Computed values

Calculations on thermal ALD of Ir on Ir(111) using Ir(CH₂CHCH₂)₃ and N₂H₄ (doses: 10 Pa for 2 s then 100 Pa for 10 s, with 5 s purges) with a mean-field microkinetic model on rev-vdW-DF2 (worse than guessing on published processes) (remark: this model missed its lab check; the precursor already loosens a ligand as it lands; the model has no sink for the precursor's carbon, so any that stays limits growth; unlimited, CVD-like growth from an endless supply of gas, with solid C favoured) yield a net areal density of Ir atoms added per cycle at 400 °C of 1.8 atoms/nm².